Calculated properties

| crystal | symmetry | case | method | remark | result |
|---|---|---|---|---|---|
| O1-CoO₂ | P3̄m1 | - | Boltzmann equation in r2SCAN+U+rVV10 | without scattering by spins | lowest directional κ_L at 300 K (r2SCAN+U, phonon BTE) 5.88 W m-1 K-1; r2SCAN+U Boltzmann-transport phonon thermal conductivity anisotropy factor (highest/lowest direction) at T = 300 K 40.16; orientation-averaged phonon thermal conductivity at 300 K calculated with vdW-corrected r²SCAN+U 159.26 W m-1 K-1 |
| tetragonal NiMgO₂ | P4/mmm | temperature: 300 | Boltzmann equation in r2SCAN+U | without scattering by spins | lowest directional κ_L at 300 K (r2SCAN+U, phonon BTE) 42.98 W m-1 K-1 |